First-principles data

[DFT-PBEsol] InAl4N4As in I-4, no. 82: atomic volume = 13.3 Å³/atom
[DFT-PBEsol] Sr2SbBr(001) in I4_1/amd, no. 141, 10.0 Å thick film: ionization energy = 3.80 eV
[r2SCAN+D3(BJ)-ATM] LaAu2ZnGa2(11-20) in P-3m1, no. 164, 6.6 Å thick film: D(E) averaged from about 0.2 eV below to about 0.2 eV above EF = 0.659 states/eV per atom
[TM] La2Cu2O5 in Pbam, no. 55, point defect Nb_La, site fraction 1/8 (remark: doubtful: it includes the strain energy of another functional's geometry): substitution energy E_sub = 2.75 eV
[DFT (r2SCAN)] bcc Fe(110), 5.9 Å thick film: γ_surf = 2.53 J m⁻²; vs measured: Fe (Im-3m): mean surface energy = 1.95 J/m² (in ultra high vacuum or helium)
[r2SCAN+rVV10] Ni3GeSi2(001) in P2_1/m, no. 11, 7.9 Å thick film: γ_surf = 2.12 J m⁻²
[DFT-PBEsol] Mn2Fe3Al4 in P-3m1, no. 164: D(E) averaged from about 0.2 eV below to about 0.2 eV above EF = 0.875 states/eV per atom, degree of spin polarisation around EF = -25.25 %, G_VRH = 70.84 GPa, E_Hill = 185.3 GPa, stiffness matrix element C11 = 311.1 GPa, stiffness matrix element C12 = 105.8 GPa
[DFT-PBEsol] Ba2Sr2Pd2Au in R3m, no. 160: atomic volume = 31.0 Å³/atom
[DFT (r2SCAN)] Y2Fe2CSi2 in C2/m, no. 12, point defect Y_Fe (q = 0), supercell size: 28 atoms, reference: pure elements: defect formation energy = 3.76 eV
[r2SCAN+D3(BJ)+SOC] Ca3Mg7In4 in P-1, neutral H interstitial, 28-atom cell: D(E) averaged from about 0.4 eV below to about 0.4 eV above EF = 0.410 states/eV per atom
[r2SCAN+SOC] ZrRh2Cu in P4/mmm, no. 123: D(E) averaged from about 0.4 eV below to about 0.4 eV above EF = 0.787 states/eV per atom
[DFT-PBEsol] PbGeTeO6 in P312: atomic volume = 13.7 Å³/atom
[HSE12s] Ag2Cu3F8(110) in C2/m, no. 12, 5.1 Å thick film: magnetization M = 0.23 μB per atom
[SevenNet-0 (machine-learned potential)] Sc2N in R-3m, no. 166 (remark: without LO-TO splitting): highest phonon wavenumber at q = 0 (without LO–TO splitting) = 495 cm^-1
[DFT-PBEsol] Pt2Ga2Al in P-3m1, Si substituting for Ga, 1 in 18: D(E) averaged from about 0.4 eV below to about 0.4 eV above EF = 0.200 states/eV per atom
[vdW-DF-cx] MgCd4Se5 in Cm, (010) surface, 4.3 Å film: electron affinity χ = 3.56 eV